First-principles data

* a free-standing (112) film of 8 cation layers cut from tetragonal (P42/nmc) Hf0.5Zr0.5O2, indexed on a 3.6 × 3.6 × 5.2 Å cell, Hf and Zr in alternate planes, with 1 × (O added as a peroxide) on each face per 37 Å² cell: PBEsol on r2SCAN+rVV10 geometries (remark: not checked against measurements; rough, as the bare film leaves this phase) E_ads per O bound as peroxide (vs. bare film + O₂, negative if favorable) -0.155 eV
* gas-phase reaction MoOCl4 + Si(NH2)(OSiH3)3 → MoO(NHSi(OSiH3)3)Cl3 + HCl, second reactant: a molecular model of an amino group on oxide; surface modeled: silicon oxynitride: r2SCAN-D4//ωB97X-D3(BJ) (remark: not checked against measurements) enthalpic barrier at 298 K from infinitely separated reactants along the singlet reaction path 14.8 kJ mol⁻¹
* gaseous SiH(NH2), name: amidohydridosilicon: ωB97X-D3(BJ) silicon–hydrogen distance (centre to ligand) 1.527 angstrom, R_Si–N 1.708 angstrom, θ(H–Si–N) 95 degrees
* IrSi [Pnma, orthorhombic], unsupported Ø 0.44 nm nanowire with [100] axial orientation, made, 6 atoms/cell, cell formula Ir₃Si₃: r²SCAN proportion of bulk bonds up to 2.89 Å long missing from the unrelaxed as-cut structure 50 %, ratio of undercoordinated to total atoms Nuc/N_tot for the ideal bulk truncation 100 %
* (2×2)-O_hcp/Ru(0001) at θ_O = 0.25, C atom (bonded to 3 H and Si; one of 3 alike) of intact adsorbed trimethyl(pyrrolidino)silane, adsorbate coverage of 0.99 per nm²: r2SCAN on r2SCAN+rVV10 geometries ground-state Bader charge of C -0.70 e, CLS_max − CLS_min for C 1s over like atoms (initial state) 0.11 eV
* pristine tungsten (100) surface, one impact of a neutral 15 eV He atom, 0° off-normal, 0 K slab, initial line of flight 0.93 Å from W in the top layer and 1.44 Å from W at z = 1.5 Å, depth z positive into the slab from the outermost host atom: r2SCAN molecular dynamics (remark: one trajectory, not a mean) potential energy change at 0.5 fs 0.03 eV, potential energy change at 2.9 fs 0.10 eV, potential energy change at 5.3 fs 0.28 eV, potential energy change at 7.8 fs 1.08 eV, potential energy change at 10.5 fs 6.79 eV, potential energy change at 13.6 fs 3.62 eV
* amorphous mixed oxide of indium, gallium and zinc in the atomic proportions 1:1:2, Zn atom (bonded to 3 O; 3.95 Å from the defect) at an O vacancy (charge +2; the missing O was bonded to 2 Ga and 1 Zn; nearest metals Ga at 1.7 Å, Zn at 1.9 Å, Ga at 1.9 Å, Zn at 3.3 Å and In at 3.3 Å): r²SCAN (remark: such values missed their lab check; a learned potential made the glass; the structure isn't a minimum in HSE06; includes a lasting rearrangement of the glass) ⁶⁷Zn NQCC (C_Q) 47.1 MHz, asymmetry parameter η of the electric field gradient tensor 0.18
* gaseous IrHCl2: ωB97M-V//ωB97X-D3(BJ) 2S + 1 of the lowest-energy spin state 3